Simulation summary

| crystal | symmetry | system | theory | remark | result |
|---|---|---|---|---|---|
| pristine MgO(100) | - | O atom (in C5HF6O2; bonded to C, and to Mg of the surface; accepting an H bond from O; one of 2 alike) of reacted hexafluoroacetylacetone (enol) (split into C5HF6O2 (on Mg) and H (on O)), θ = 0.71 nm⁻² | r2SCAN ΔSCF on r2SCAN+rVV10 geometries | not checked against measurements; other products may be lower; less sure, as electrons probably drifted into a level that the hole pulls down | shift in O 1s binding energy from O bonded to C in gaseous Hhfac -2.49 eV; core-hole screening contribution to the O 1s shift relative to O bonded to C in gaseous 1,1,1,5,5,5-hexafluoropentane-2,4-dione -1.18 eV |
| gaseous RhO(CH2CHCH2)(CO)2 | - | - | PBE0-D3(BJ)//ωB97X-D3(BJ) | a species has a lower, rearranged form | S–T gap (E_triplet − E_singlet) 24.3 kJ/mol |
| oxygen interstitial near the heterointerface of an amorphous HfO2 film on amorphous Al2O3 | - | defect bonded to 2 Al and 1 Hf at q = 0 and to 2 Al and 1 Hf at q = -2, located in amorphous Al2O3 0.3 Å from interface 2 | HSE06 | one site in one model; a metastable level; this method missed its lab check | thermodynamic charge-state transition energy (0/-1) measured from the valence band top of amorphous HfO2 2.54 eV; (0/-1) charge transition level below the CBM of amorphous HfO2 3.01 eV; thermodynamic charge-state transition energy (0/-1) measured from the valence band top of amorphous Al2O3 2.31 eV; (0/-1) charge transition level below the CBM of amorphous Al2O3 3.13 eV |
| transition state of the gas-phase oxidative addition Ir(acac)(cod) + CH3CH2I → Ir(C2H5)(acac)(cod)I | - | singlet path; acac: acetylacetonate, cod: 1,5-cyclooctadiene | ωB97X-D3(BJ) | - | magnitude of the imaginary wavenumber 405 1/cm; Hirshfeld charge of the first reactant fragment -0.05 e |
| the gas-phase insertion MoCl5 + SiHCl → Mo(SiHCl2)Cl4 | - | - | ωB97X-D3(BJ) | an atom bridges the metal and another atom in the product | r(Mo···Cl) in the product (cleaved bond) 4.00 Å; MBO(Mo···Cl) for the cleaved bond in the product 0.03; length of the new molybdenum–silicon bond in the reaction product 2.49 Å; Mayer bond order of the product's new molybdenum–silicon bond 0.87; length of the new silicon–chlorine bond in the reaction product 2.03 Å; Mayer bond order of the product's new silicon–chlorine bond 1.24 |
| gaseous CF3NO | - | name: trifluoronitrosomethane | G0W0@ωB97X-D3(BJ)//ωB97X-D3(BJ) | not checked against measurements | EB of occupied level 6 (numbered from the HOMO, degenerate levels grouped) 20.5 eV; EB of occupied level 7 (numbered from the HOMO, degenerate levels grouped) 21.5 eV; EB of occupied level 8 (numbered from the HOMO, degenerate levels grouped) 23.4 eV; EB of occupied level 9 (numbered from the HOMO, degenerate levels grouped) 26.4 eV; EB of occupied level 10 (numbered from the HOMO, degenerate levels grouped) 37.0 eV; EB of occupied level 11 (numbered from the HOMO, degenerate levels grouped) 39.2 eV |
| zinc-blende gallium monoarsenide | - | O-on-As substitution neighboring a S-on-As substitution, charge +1, spin 1/2, about Cs symmetry, nucleus: O with 3 Ga at 2.01 Å, part of the defect, 3.01 Å from the atom with the most spin | r2SCAN on HSE06 geometries | this charge is never the stable one | oxygen-17 quadrupole coupling constant (QCC) 6.74 MHz; ∫(ρ↑ − ρ↓) dV over the atom's Voronoi cell 0.079 electrons |
| SiH3CH3(a) → SiH2CH3(a) + H(a) on Si-terminated NiSi2(111) predosed to a coverage of 15.6 Ni atoms/nm² | - | surface cell area 1.15 nm² | harmonic transition-state theory on rev-vdW-DF2 | this method missed its lab check on clean surfaces' barriers | decadic logarithm of the forward rate coefficient in s⁻¹ at 200 °C 12.2; decadic logarithm of the forward rate coefficient in s⁻¹ at 300 °C 12.3; decadic logarithm of the forward rate coefficient in s⁻¹ at 400 °C 12.4; log10 of the site-normalized backward rate constant in s⁻¹ at unit coverages, 300 °C 12.5; common logarithm of the reaction probability per molecule striking the surface from the gas at 300 °C 0.0 |
| a Ge vacancy near the interface of GeO2 on Ge(001) | - | 0.9 Å into the Ge from interface 1, at a site bonded to 2 Ge + 2 O, Fermi level at the VBM of Ge, against Ge | HISS | one site in one model; includes a wider rearrangement of the stack; not converged with the cell's size; not checked against measurements | E_form(q = -2) 3.66 eV; E_form(q = -3) 4.85 eV |
| Pca2₁ Hf0.5Zr0.5O2 with 12.5% Tb on cation sites, compensated by vacancies on 3.12% of O sites | - | zero external stress, single Hf14Zr14Tb4O62 SQS cell, lowest-lying free (unconstrained) switching path found, 32-f.u. cell | r2SCAN | not checked against measurements | energy barrier to polarisation reversal, ΔEb 66.5 meV per formula unit |
| Ti diffusion along the Σ19 (331)[1-10] symmetric tilt grain boundary in fcc Al | - | - | RPBE | the same calculation in r2SCAN missed its lab check | Em of the Ti–vacancy complex on Al sites, ∥ [1-10] 1.02 eV; Em of the Ti–vacancy complex on Al sites, ∥ [11-6] 1.16 eV; diffusion barrier of the Ti interstitial or interstitialcy along [1-10] 0.77 eV; diffusion barrier of the Ti interstitial or interstitialcy along [11-6] 1.11 eV |
| hafnium zirconate (HfZrO4) | Pc | Ga-on-Hf substitution neighboring an Y-on-Zr substitution, polar orthorhombic phase, Hf and Zr in alternate (001) planes, charge -1, spin 1/2, about C1 symmetry, nucleus: O with 1 Ga at 2.00 Å, 1 Hf at 2.29 Å and 1 Y at 2.42 Å, with the most spin | HSE06 | this charge is never the stable one | ¹⁷O principal hyperfine coupling constant (smallest in magnitude) 70.5 MHz; ¹⁷O HFC principal value Aii (second largest in magnitude) 72.1 MHz; ¹⁷O A-tensor eigenvalue of largest magnitude -295 MHz; core spin-polarisation contribution to A_iso(¹⁷O) 105 MHz |